Calculated properties

single Ar atom on free-standing monolayer 1H-MoSe2 with O substituting one Se in the top layer, in its physisorption well on the way out below | HSE06-D3(BJ) on r2SCAN+rVV10 geometries | theoretical gap between the filled and empty levels at Γ (in a periodic sheet of 81 atoms): 1.89 eV
one Ne atom on free-standing pristine monolayer InSe, physisorbed | HSE06-D3(BJ) on r2SCAN+rVV10 geometries | theoretical gap between the filled and empty levels at Γ (in a periodic sheet of 64 atoms): 2.51 eV
one O2 molecule on free-standing pristine monolayer InSe, dissociated and chemisorbed | HSE06-D3(BJ) on r2SCAN+rVV10 geometries (remark: bonds of the sheet break open; one such state, which may not be the lowest) | theoretical gap between the filled and empty levels at Γ (in a periodic sheet of 64 atoms): 2.43 eV
one H2 molecule on free-standing pristine monolayer 1H-WS2, in its physisorption well | HSE06-D3(BJ) on r2SCAN+rVV10 geometries | theoretical gap between the filled and empty levels at Γ (in a periodic sheet of 81 atoms): 2.32 eV